Simulation summary

formula	space group	system	functional	electronic DOS in a window of about ±0.4 eV centered on the Fermi energy [states/eV per atom]
CaInGe	P6$_3$/mmc, hexagonal	barium-for-calcium substitution (next to 6 Ge), on 1 of 12 sublattice sites	r2SCAN	0.194